First-principles data

| formula | symmetry | system | experiment | method | remark | surface energy per unit area [J/m²] |
|---|---|---|---|---|---|---|
| MgYAg(10-10) slab | P-62m, #189 | slab thickness = 19.6 Å | - | MACE-MPA-0 (machine-learned potential) | - | 0.97 |
| Al6P4SbAs | Cm | (010) surface, 6.0 Å film | - | DFT (PBEsol) | - | 1.00 |
| Nb2RhGa(110) slab | Pmmm, #47 | slab thickness = 4.6 Å | - | WC | doubtful: it includes the strain energy of another functional's geometry | 1.92 |
| YCuAsP(100) slab | P4/nmm, #129 | slab thickness = 5.7 Å | - | DFT (r2SCAN) | doubtful: it includes the strain energy of another functional's geometry | 1.45 |
| β-Si3N4 | P63/m | (0001) surface, 7.3 Å film | Si3N4 (phase not stated): mean surface energy 1.8 J/m² (clean powder surface) | vdW-DF | doubtful: it includes the strain energy of another functional's geometry | 2.85 |
| HfZrSiGe | Pmn21 | (100) surface, 7.6 Å film | - | DFT (PBE) | doubtful: it includes the strain energy of another functional's geometry | 1.66 |
| LaY3O6 | Cm | (010) surface, 5.5 Å film | - | DFT (PBEsol) | - | 1.45 |
| ilmenite-type lithium tantalate(0001) slab | - | slab thickness = 19.3 Å | - | MACE-MPA-0 (machine-learned potential) | - | 0.29 |
| Li3AgPCl | R3m | (11-20) surface, 3.5 Å film | - | DFT (PBEsol) | - | 0.49 |
| Ni2AlAs(100) slab | Pmn21, #31 | slab thickness = 5.3 Å | - | DFT (PBE) | - | 1.43 |
| Si3Ge2C3(110) slab | Fmm2, #42 | slab thickness = 9.5 Å | - | DFT (PBE) | doubtful: it includes the strain energy of another functional's geometry | 1.54 |
| bcc iron(001) slab | Im-3m, #229 | slab thickness = 5.7 Å | Fe (Im-3m): mean surface energy 2 J/m² | PET-OMat-S (machine-learned potential) | - | 2.65 |
| Li2ScAg2(110) slab | C2/m, #12 | slab thickness = 3.5 Å | - | DFT (PBEsol) | - | 1.04 |
| TiVMnCo(110) slab | P4mm, #99 | slab thickness = 8.3 Å | - | PET-OMat-S (machine-learned potential) | - | 2.29 |
| Ga3P2Sb(11-20) slab | P3m1, #156 | slab thickness = 6.0 Å | - | DFT (PBEsol) | - | 0.67 |
| ZnGeN2 | P21/c | (010) surface, 12.7 Å film | - | DFT (PBEsol) | - | 1.44 |
| NaYS2 (sodium yttrium sulfide) | R-3m, #166 | (11-20) surface, slab thickness = 4.0 Å | - | DFT (PBE) | - | 0.63 |
| MnPtAs | F-43m | (110) surface, 6.3 Å film | - | DFT (PBEsol) | - | 1.29 |
| ScGa3C3(11-20) slab | P-6m2, #187 | slab thickness = 3.4 Å | - | DFT (r2SCAN) | - | 0.56 |
| Ag | Fm-3m | (001) surface, 8.1 Å film | Ag (Fm-3m): mean surface energy 1.14 J/m² (crystal-vapor) | SCC-DFTB (tight binding) | - | 1.20 |
| HfZrO4 (HZO) | Pc, #7 | (010) surface, slab thickness = 15.1 Å | - | DFT (PBE) | doubtful: it includes the strain energy of another functional's geometry | 1.73 |
| WMo(010) slab | Cmmm, #65 | slab thickness = 18.0 Å | - | PW91 | doubtful: it includes the strain energy of another functional's geometry | 2.97 |
| NbWMo2(010) slab | Cmm2, #35 | slab thickness = 4.5 Å | - | PET-MAD-S 1.6 (machine-learned potential) | - | 2.81 |
| B20 ruthenium monosilicide(001) slab | - | slab thickness = 11.7 Å | - | SevenNet-l3i5 (machine-learned potential) | - | 1.80 |